Simulation summary

## melt-quenched amorphous germanium-selenium-sulfur (9 at.% Ge, 80 at.% Se and 11 at.% S)
r2SCAN meta-GGA results
remark: a learned potential made the glass
static relative permittivity: 7.977

## amorphous Ta43Hf36Si21 oxide
r2SCAN meta-GGA results
remark: a learned potential made the glass
static relative permittivity: 13.678

## amorphous In44Sn29Zn21W6 oxide
r2SCAN meta-GGA results
remark: a learned potential made the glass
static relative permittivity: 16.648

## melt-quenched amorphous germanium-tellurium-selenium (44 at.% Ge, 28 at.% Te and 28 at.% Se)
r2SCAN meta-GGA results
remark: a learned potential made the glass
static relative permittivity: 24.103

## melt-quenched amorphous Al₃₁.₅Zr₁₁.₁O₃₃.₉N₂₃.₆
r2SCAN meta-GGA results
remark: a learned potential made the glass
static relative permittivity: 13.715

## melt-quenched amorphous In₁₈.₇Ge₁₁.₁Zn₅.₄Sn₃.₁O₆₁.₈
r2SCAN meta-GGA results
remark: a learned potential made the glass
static relative permittivity: 14.349

## melt-quenched amorphous In₂₄.₉Zn₆.₈W₆O₆₂.₃
r2SCAN meta-GGA results
remark: a learned potential made the glass
static relative permittivity: 16.737

## amorphous Ge20As7Te44Se29
r2SCAN meta-GGA results
remark: a learned potential made the glass
static relative permittivity: 15.690

## melt-quenched amorphous silicon-selenium (21 at.% Si and 79 at.% Se)
r2SCAN meta-GGA results
remark: a learned potential made the glass
static relative permittivity: 6.385

## amorphous Si77K23 oxide
r2SCAN meta-GGA results
remark: a learned potential made the glass
static relative permittivity: 5.266

## melt-quenched amorphous Hf₃₂.₆Sr₄.₄O₄₉.₈N₁₃.₂
r2SCAN meta-GGA results
remark: a learned potential made the glass
static relative permittivity: 21.258

## amorphous Y45Hf21Si20La14 oxide
r2SCAN meta-GGA results
remark: a learned potential made the glass
static relative permittivity: 15.824

## melt-quenched amorphous Al₂₀.₂Ge₁₄.₇Si₁.₈O₆₃.₃
r2SCAN meta-GGA results
remark: a learned potential made the glass
static relative permittivity: 8.856

## melt-quenched amorphous (Zr₀.₂₃Si₀.₂₁Te₀.₅₆)O₂
r2SCAN meta-GGA results
remark: a learned potential made the glass
static relative permittivity: 15.803

## amorphous Ti45Ge32Nb23 oxide
r2SCAN meta-GGA results
remark: a learned potential made the glass
static relative permittivity: 17.574

## amorphous Hf83Al12Zr5 oxide
r2SCAN meta-GGA results
remark: a learned potential made the glass
static relative permittivity: 19.889

## melt-quenched amorphous Al₂HfO₅
r2SCAN meta-GGA results
remark: a learned potential made the glass
static dielectric constant: 13.41
ε∞: 3.41

## amorphous Si58Ge33B9 oxide
r2SCAN meta-GGA results
remark: a learned potential made the glass
static relative permittivity: 4.261

## melt-quenched amorphous HZO (Zr:Hf = 83:17)
r2SCAN meta-GGA results
remark: a learned potential made the glass
static relative permittivity: 22.803

## amorphous Sn70Ga25Ge5 oxide
r2SCAN meta-GGA results
remark: a learned potential made the glass
static relative permittivity: 13.228

## melt-quenched amorphous silicon-tellurium-selenium (48 at.% Si, 20 at.% Te and 32 at.% Se)
r2SCAN meta-GGA results
remark: a learned potential made the glass
static relative permittivity: 8.999

## melt-quenched amorphous Si₂₄Sr₁₄.₁O₆₂
r2SCAN meta-GGA results
remark: a learned potential made the glass
static relative permittivity: 7.579

## melt-quenched amorphous Ga₁₆.₆Al₁₃.₂Zn₁₂.₈O₅₇.₄
r2SCAN meta-GGA results
remark: a learned potential made the glass
static relative permittivity: 11.150

## melt-quenched amorphous ITZO (Zn:Sn:In = 60:23:17)
r2SCAN meta-GGA results
remark: a learned potential made the glass
static relative permittivity: 15.095

## melt-quenched amorphous Hf₃₅Sc₃.₅O₃₄.₅N₂₇.₁
r2SCAN meta-GGA results
remark: a learned potential made the glass
static relative permittivity: 24.363

## melt-quenched amorphous Al₂₈.₈La₆.₆Sr₅.₈O₅₈.₈
r2SCAN meta-GGA results
remark: a learned potential made the glass
static relative permittivity: 11.945

## amorphous As41Se59
r2SCAN meta-GGA results
remark: a learned potential made the glass
static relative permittivity: 11.867

## amorphous Ge26Te40Se34
r2SCAN meta-GGA results
remark: a learned potential made the glass
static relative permittivity: 13.876

## melt-quenched amorphous Si₁₇.₅B₁₅.₉Al₆.₄O₄₄N₁₆.₃
r2SCAN meta-GGA results
remark: a learned potential made the glass
static relative permittivity: 5.127

## melt-quenched amorphous arsenic-selenium (7 at.% As and 93 at.% Se)
r2SCAN meta-GGA results
remark: a learned potential made the glass
static relative permittivity: 8.384

## melt-quenched amorphous Ta₁₆Zr₁₄.₇O₆₉.₃
r2SCAN meta-GGA results
remark: a learned potential made the glass
static relative permittivity: 20.596

## melt-quenched amorphous Ca₁₄.₅Al₁₃.₃Si₁₂.₅O₅₉.₆
r2SCAN meta-GGA results
remark: a learned potential made the glass
static relative permittivity: 8.469